Computed values

PBEsol run on OH-terminated α-cristobalite SiO2(101) with 4.9 single Si-OH groups per nm², band of the rock of CH2 bonded to C and Si (mixed with the rock of CH3 bonded to C; rock of CH2 bonded to two C; one mode per cell) at the reacting site after the step O-H* + Si(nPr)Cl3 → O-Si(nPr)Cl2* + HCl, 1.6 nm² cell (remark: not checked against measurements; the product may have lower forms; rough, from few k-points) finished: infrared intensity (per cell, summed over both in-plane directions) = 19 km/mol